Calculated properties

| Compound | Symmetry | System | Functional | Remark | Result | experiment |
|---|---|---|---|---|---|---|
| GeBrI | - | two-dimensional structure, both in-plane lattice constants changed by +1% | PW91+SOC | - | calculated smallest direct gap 2.535 eV | - |
| rhombohedral copper gallium oxide (CuGaO$_{2}$) | #160 | external pressure of 3 GPa | PBE | - | unit-cell parameter a 3.271 Å; lattice parameter c 15.78 Å; D$_{calc}$ 5.632 g cm⁻³; average nearest-neighbor distance ⟨d$_{NN}$⟩ 1.914 Å; minimum first-shell distance around Ga 1.855 Å; distance from gallium to the furthest atom in its first coordination sphere 1.974 Å | CuGaO2 (R-3m) at ambient pressure: density = 6.034 g/cm³ (X-ray) |
| orthorhombic TaVO$_{5}$ | #25 | - | PBE | - | unit-cell parameter a 3.743 Å; unit-cell edge length b 12.49 Å; lattice parameter c 3.982 Å; D$_{calc}$ 5.562 g cm⁻³; average nearest-neighbor distance ⟨d$_{NN}$⟩ 1.805 Å | - |
| orthorhombic PdIrGeSi | #31 | - | r2SCAN | doubtful: it includes the strain energy of another functional's geometry | E$_{form}$ -0.54 eV/atom | - |
| PdTe2 | P-3m1 | - | LDA | - | electronic density of states near the Fermi level (within about 0.2 eV) 0.483 states/eV per atom; mean carrier speed at the Fermi energy 6.781 10⁵ m/s | - |
| tetragonal La$_{2}$MnSb$_{4}$ | #115 | - | PBEsol | - | electronic density of states near the Fermi level (within about 0.4 eV) 0.496 states/eV per atom; largest local spin magnetic moment μ$_{spin}$ 3.177 μ_B | - |
| tetragonal AgIn | #123 | +1% biaxial strain parallel to (110) | r2SCAN | - | average volume per atom 20.6 Å^3/atom | - |
| La3Pt3As4 | I-43d | - | PBEsol | - | E$_{form}$ -1.04 eV/atom | - |